Q: What does r2SCAN meta-GGA give for niobium digermanide in No. 180 (NSP calculation)?
A: The average volume per atom is 16.2 Å³/atom.